{"compound": "a-In–Ga–Zn–O with cation ratio In:Ga:Zn = 2:1:1", "system": "Zn atom (neighbours O at 1.94, 2.06 and 2.13 Å; H at 1.61 Å; nearest metal Zn at 2.83 Å; 1.61 Å from the defect) at an O vacancy with one H 2.1 Å away (charge -1; as H on metal; the missing O was bonded to 2 Ga and 1 Zn; the metals nearest to the vacant site are Ga at 1.6 Å, Zn at 1.9 Å, Ga at 1.9 Å, Ga at 2.7 Å and Zn at 3.4 Å)", "method": "LAK on r²SCAN geometries", "remark": "such values missed their lab check; a learned potential made the glass; it may ionize in a larger cell; metals trap two of the electrons, and in HSE06 such forms are almost never as stable as charge +1; the sign means little, as η is near 1", "⁶⁷Zn NQCC (C_Q) [MHz]": -34.0, "asymmetry ηQ of the quadrupole coupling tensor": 0.93}
{"compound": "fluorinated monoclinic ZrO2(-111) surface at a F coverage of 18.0 nm⁻²", "system": "ligand transfer F* + AlCl(CH3)2 → Cl* + AlF(CH3)2, which hands Cl to a top Zr atom (originally bonded to 5 F and 3 O; already with 2 Cl in place of as many F), A = 1.33 nm² per surface cell", "method": "transition-state theory on r²SCAN+rVV10", "remark": "this method missed its lab check on barriers; the products lie above the transition state; the starting surface has a lower form; the surface is metastable, as it has a lower form", "log10 of the rate per empty site in s⁻¹ for gas-phase reactant at 1 Torr crossing the barrier at 350 °C": 3.9, "log10 k (k in s⁻¹) at 150 °C, starting from the adsorbed state": 2.6, "log10 k (k in s⁻¹) at 250 °C, starting from the adsorbed state": 4.4, "log10 k (k in s⁻¹) at 350 °C, starting from the adsorbed state": 5.6}
{"compound": "gas-phase ligand exchange between HfH2F2 and AlH3 to form HfH3F and AlH2F", "method": "r²SCAN-D4//ωB97X-D3(BJ)", "remark": "not checked against measurements", "enthalpy change of the reaction at 298 K [kJ/mol]": 58.8}
{"compound": "bond-breaking step MoO2Br2* → MoOBr2* + oxygen adatom on molybdenum (110) with a preadsorbed CO density of 10.7 nm⁻²", "system": "lateral cell area: 1.12 nm²", "method": "rev-vdW-DF2", "remark": "this method missed its lab check on clean surfaces' barriers; the saddle has no imaginary mode on a rigid slab; any barrier to entering the layer is left out; further bonds break past the saddle", "ETS relative to the gas-phase reactant [eV]": -0.89}
{"compound": "B on C's site near the interface of SiO2 on the polar faces of 4H-SiC", "system": "1.3 Å into the 4H-SiC from interface 1, the Si face, (0001), of 4H-SiC against SiO2", "method": "DFT-r2SCAN", "remark": "one site in one model; one charge is only metastable; includes a wider rearrangement of the stack; the same calculation in HSE06 missed its lab check", "(+1/0) charge transition level above the VBM of 4H-SiC [eV]": -1.42}
{"compound": "2H-AlN", "system": "Si–Ti defect pair (Si_Al–Ti_Al), charge +1, spin 1/2, about C1 symmetry, nucleus: Al with 4 N at 1.87 to 1.95 Å, 3.17 Å from the atom with the most spin", "method": "DFT-HSE06", "remark": "the isotropic part lacks core polarization", "isotropic ²⁷Al HFCC [MHz]": 12.2, "axial part b of the aluminum-27 hyperfine interaction (A∥ = A_iso + 2b) [MHz]": 1.14}
{"compound": "Ge vacancy near the interface of pseudomorphic Si on Si0.75Ge0.25(001)", "system": "at a depth of 7.5 Å in the Si0.75Ge0.25 from interface 1, with 2 Ge + 2 Si as nearest neighbors", "method": "DFT-r2SCAN", "remark": "one site in one model; a nearby site is lower; a lower state of another sort isn't counted; includes a wider rearrangement of the stack; the same calculation in HSE06 missed its lab check", "(-1/-2) charge transition level above the VBM of Si0.75Ge0.25 [eV]": 0.54}
{"compound": "bare Ir(111) surface", "system": "ordered monolayer of the thiol C12H10S (R-SH → RS* + ½ H2, R = biphenyl-4-yl), surface density 4.49 molecules per nm², 2 in each cell", "method": "rev-vdW-DF2", "remark": "not checked against measurements", "work function of the bare surface [eV]": 5.79}
{"compound": "amorphous In-Ga-Zn oxide (In:Ga:Zn = 1:3:6)", "system": "O atom (bonded to 1 In, 1 Ga and 1 Zn; 2.91 Å from the defect) at interstitial H (charge -1; as H on metal; nearest metals Ga at 1.6 Å, Ga at 2.0 Å, Ga at 2.9 Å, In at 3.0 Å and Zn at 3.3 Å)", "method": "HSE06 on r²SCAN geometries", "remark": "such values missed their lab check; a learned potential made the glass; usually not the lowest form at this charge", "oxygen-17 quadrupolar coupling C_Q [MHz]": 4.98}
{"compound": "WSe2 (tungsten selenide)", "system": "PKA on the Se sublattice, 2H structure, 3-fold W coordination, 150 atoms per simulation cell, 0 K, r2SCAN+rVV10 lattice, initial velocity ≈3° from [000-1] and 128° from one of the atom's outgoing bond vectors, along a line missing the W 4.9 Å ahead by 0.2 Å, single 46.9 eV recoil event", "method": "r²SCAN molecular dynamics", "potential energy increase ΔU with respect to the ideal lattice after 696.85 fs [eV]": 19.41, "potential energy increase ΔU with respect to the ideal lattice after 1039.26 fs [eV]": 19.76, "potential energy increase ΔU with respect to the ideal lattice after 1562.83 fs [eV]": 15.26}
{"compound": "PH3 on the bare surface of amorphous Al2O3", "system": "associative (non-dissociative) adsorption at 0.90 nm⁻²", "method": "r²SCAN+rVV10", "remark": "one small patch, and a learned potential made the glass", "total Bader charge summed over the adsorbate atoms, net of nuclear charge [e]": 0.04, "vacuum energy level shift on adsorption [eV]": -0.86}
{"compound": "bare a-HfO2", "system": "C atom (in C2H5S; bonded to 3 H and C) of reacted EtSH (split into C2H5S (on Hf) and H (on O)), surface coverage 0.84 nm⁻²", "method": "PBEsol ΔSCF on r²SCAN+rVV10 geometries", "remark": "not checked against measurements; one small patch, and a learned potential made the glass; other products may be lower", "C 1s binding energy shift relative to C bonded to 3 H and C in gas-phase ethanethiol [eV]": -1.17}
{"compound": "Si(110) with adsorbed H covering the rest of the surface", "system": "band of the Si-H stretch of SiH bonded to Ge and two Si (one mode per cell) beside the reacting site before the step SiH2Cl2(g) → SiH2Cl* + Cl* (at two bonded surface atoms (bare Ge and bare Ge)), A_cell = 1.3 nm²", "method": "rev-vdW-DF2", "mean length of the bonds involved in the stretch [Å]": 1.511}
{"compound": "rutile SnO2", "space_group": "P42/mnm", "system": "Hg on Sn's site, charge -1, spin 1/2, about C2h symmetry, nucleus: O with 2 Sn at 2.03 Å and 1 Hg at 2.14 Å, 2.14 Å from the atom with the most spin, mean of 2 alike", "method": "r²SCAN on HSE06 geometries", "remark": "in a test radical the isotropic part was over 25% off the all-electron value", "isotropic part of the ¹⁷O hyperfine tensor [MHz]": -77.1, "anisotropic ¹⁷O hyperfine coupling constant b (A∥ = a + 2b) [MHz]": -25.0}
{"compound": "Y2O3 in non-crystalline form", "system": "reaction Y-O + NH3 → Y-NH2 + H-O of one molecule with one Y-O bond, for one 2.19 Å Y–O bond chosen for its low-energy transition state, attacked Y coordinated by 6 O, leaving O by 3 Y, Y–O–Y angles 113° and 124° to that bond", "method": "r²SCAN+rVV10", "remark": "this method missed its lab check on reaction energies; a learned potential made the glass; other bonds change too; the search is unsure in glasses with a metal; the attacked bond doesn't fully break; includes a lasting rearrangement of the glass", "ΔEr with respect to the isolated gas molecule and the empty glass host (exothermic if < 0) [eV]": -0.45}
{"compound": "thermal atomic layer deposition of Co on Co(0001) using bis(cyclopentadienyl)cobalt followed by CH3CH(CH3)OH", "system": "doses: 10 Pa for 2 s then 100 Pa for 10 s, with 5 s purges", "method": "a mean-field microkinetic model on optB88-vdW//rev-vdW-DF2 (worse than guessing on published processes)", "remark": "this model missed its lab check; the model has no sink for the precursor's carbon, so any that stays limits growth; saturation is unsure, as dense layers rebuild the surface; no growth of Co, with solid C favoured; that may be false, as this functional puts deposition too far uphill", "net GPC (Co, 100 °C) [atoms/nm²]": 0.00, "net GPC (Co, 200 °C) [atoms/nm²]": 0.00, "net GPC (Co, 300 °C) [atoms/nm²]": 0.00, "net GPC (Co, 400 °C) [atoms/nm²]": 0.00}
{"compound": "clean Cu(111) surface", "system": "C atom (bonded to N and 3 C) of intact adsorbed tBuNHNH2, surface coverage 1.14 nm⁻²", "method": "r²SCAN+rVV10", "length of the C–N bond [Å]": 1.50, "smallest bond length d(C–C) [Å]": 1.52, "C-C bond length (max) [Å]": 1.53, "height z (z = 0 at the top heavy atom of the adsorbate-free surface) [Å]": 3.4}
{"compound": "HfSiO4", "space_group": "I41/amd, No. 141", "system": "P–vacancy defect pair (P_Si–V_O), charge 0, spin 1/2, about Cs symmetry, nucleus: O with 1 Si at 1.63 Å and 2 Hf at 2.13 to 2.26 Å, 5.68 Å from the atom with the most spin", "method": "DFT-HSE06", "remark": "this charge is never the stable one", "p-orbital spin population in the atom's PAW sphere [electrons]": 0.003}
{"compound": "the aqueous cleavage of the Al-Sb bond of Al(OH)2(H2O)-SbH2 (a cluster model of AlSb) by H3PO4", "system": "3 further explicit waters, etchant at 1 mol/L, a path on which the metal first binds the new group", "method": "PBE0-D3(BJ)/SMD//B3LYP-D4", "remark": "this method missed its lab check; includes the metal's uptake of water; the metal may hold too few waters", "ΔG of TS2 vs. separated reactants (Al–Sb cleavage, 25 °C) [kJ/mol]": -14.6, "Gibbs energy of the second intermediate relative to the separated reactants (with the bond broken and a new group other than water on the metal, 25 °C) [kJ/mol]": -46.1, "TS3 free energy referenced to the free reactants (H transfer, 25 °C) [kJ/mol]": -43.8}
{"compound": "(101) surface of α-cristobalite SiO2 with 4.9 Q³ silanols/nm²", "system": "band of the O-H stretch of weakly hydrogen-bonded OH bonded to Si (the lower in wavenumber of 2 such; 2 modes per cell) at the reacting site after the step O-SiMe3* + AlCl3 → O-AlCl2* + SiMe3Cl (earlier: SiMe3(NMe2) binds at O-H and loses NMe2 as HNMe2), A_cell = 1.6 nm²", "method": "DFT-PBEsol", "remark": "not checked against measurements; the product may have lower forms", "IR band intensity per simulation cell (electric field along the surface normal) [km/mol]": 110}
{"compound": "zinc-blende CdTe", "space_group": "F-43m", "system": "vacancy of Te next to a vacancy of Te, in its lowest form at each charge", "method": "DFT-HSE06", "remark": "not checked against measurements", "defect relaxation volume for q = 0 [Å3]": -31.2, "(dE_f/dε_∥)_min over orientations, (001) biaxial strain, tension positive, q = 0 [meV/%]": 34, "maximum dE_f/dε over defect orientations for biaxial tensile strain in the (001) plane, charge state 0 [meV/%]": 95, "lowest slope of formation energy vs. tensile strain among defect orientations, uniaxial stress along [110], charge 0 [meV/%]": 8, "highest slope of formation energy vs. tensile strain among defect orientations, uniaxial stress along [110], charge 0 [meV/%]": 71}
{"compound": "fluorinated bixbyite In2O3(111) with a bridging fluorine density of 3.4 × 10¹⁴ cm⁻²", "system": "O atom (in CHO2; bonded to C, and to In of the surface; one of 2 alike) of reacted HCOOH (split into CHO2 (on In) and H (on O)), surface coverage 0.56 nm⁻²", "method": "r²SCAN on r²SCAN+rVV10 geometries", "remark": "other products may be lower", "ground-state q_Bader(O) [e]": -1.25, "final-state partial charge on O from Bader analysis, including the charge of the core hole [e]": -0.72, "adsorbate's uptake of Bader electrons in response to core ionisation (overstates the charge transfer)": 0.21, "max–min spread in initial-state O 1s chemical shifts among like atoms [eV]": 0.17}
{"compound": "SiH2(NEt2)2 adsorbed on bare In0.5Ga0.5As(110)", "system": "associative (non-dissociative) adsorption at 0.51 nm⁻²", "method": "r²SCAN+rVV10", "remark": "the alloy is an ordered stand-in", "surface distortion energy [eV]": 0.25, "adsorbate strain energy (distortion/interaction analysis) [eV]": 0.33, "adsorbate-surface interaction energy E_int at the adsorbed geometry [eV]": -1.73, "non-local van der Waals contribution to the adsorption energy [eV]": -0.62}
{"compound": "Al7BN8", "space_group": "Cm, No. 8", "system": "Ag replacing Al (Ag_Al), ordered alloy, Wyckoff 4b, NN: 4 N, d_avg = 1.90 Å, Δμi = 0 vs. pure elements", "method": "r²SCAN with HSE06 band edges + a polaron self-interaction correction", "remark": "not checked against measurements", "defect formation energy at mid-gap [eV]": 6.97, "equilibrium charge state for a mid-gap Fermi level [e]": -1}
{"compound": "splitting of surface-bound CH2OH into surface-bound CHOH and one hydrogen adatom on the silicon/titanium-terminated (131) face of C54 TiSi2 (a-axis shortest, c-axis longest)", "method": "r²SCAN+rVV10//rev-vdW-DF2", "remark": "not checked against measurements", "energy change of the surface reaction, each species adsorbed on its own [eV]": 0.31}
{"compound": "beta-Si3N4", "system": "Se replacing N (Se_N), charge +2, spin 1/2, on the N site with 3 Si at a mean 1.73 Å, about C3h symmetry, nucleus: Si with 4 N at 1.72 to 1.78 Å, 3.39 Å from the atom with the most spin, mean of 6 alike", "method": "r²SCAN on HSE06 geometries", "spin density integrated over the atom's Voronoi cell [electrons]": 0.001}
{"compound": "SiFI3* → SiI3* + F* on the Si-terminated Mo5Si3(110) surface", "method": "harmonic transition-state theory on RPBE//rev-vdW-DF2", "remark": "the path may rise further; only an estimate, as no saddle converged; further bonds break past the saddle", "common logarithm of the rate constant of the back reaction in s⁻¹ per site, at 300 °C and unit coverages": 7.0, "log10 of the reaction probability per incident gas molecule at 300 °C": -9.5}
{"compound": "bond-breaking step CH3OH* → CH2OH* + hydrogen adatom on ruthenium (0001) with a preadsorbed CH3 density of 5.9 nm⁻²", "system": "lateral cell area: 1.02 nm²", "method": "harmonic transition-state theory on RPBE//rev-vdW-DF2", "common logarithm of the rate constant of the back reaction in s⁻¹ per site, at 300 °C and unit coverages": 4.9}
{"compound": "third intermediate in the aqueous cleavage of the Si-N bond of SiF3-N(CH3)2 (a cluster model of SiCN) by F⁻", "system": "3 further explicit waters, etchant at 1 mol/L, associative path; at this point: adduct", "method": "B3LYP-D4/C-PCM", "d(Si–N) for the bond to the leaving group [Å]": 2.027, "length of the new Si-O bond [Å]": 1.751, "angle subtended at the central atom by the added group and the leaving group [deg]": 87}
{"compound": "Si/Ti-terminated Ti5Si3(0001) with one Ti atom 1.1 Å below the surface replaced by Ir", "method": "BEEF-vdW on rescaled rev-vdW-DF2 geometries", "remark": "the same calculation in rev-vdW-DF2 missed its lab check on pure metals", "substitution energy E_sub (Ir on the Ti site, elemental solid reference states) [eV]": -0.39, "ΔE_seg (this site minus the equivalent site at 3.8 Å depth) [eV]": -0.15}
{"compound": "clean cation-polar (A) InP(111)-2×2 surface", "system": "reaction AsH3(g) → AsH2* + H* (dissociative adsorption; AsH2 goes to the In atom and H to the P atom) at two bonded surface atoms (bare In and bare P), lateral cell area of 1.80 nm²", "method": "r²SCAN+rVV10", "remark": "not checked against measurements", "precursor-state adsorption energy before reaction (negative = bound) [eV]": -0.39, "E_rxn (product vs. separated reactants) [eV]": -0.86}
{"compound": "C on O's site with added H near the interface of amorphous Al2O3 on β-Ga2O3(-201)", "system": "distance into β-Ga2O3 from interface 1: 0.8 Å", "method": "DFT-HSE06", "remark": "one site in one model", "integrated spin density in charge state -1 [Bohr magnetons]": 0.00}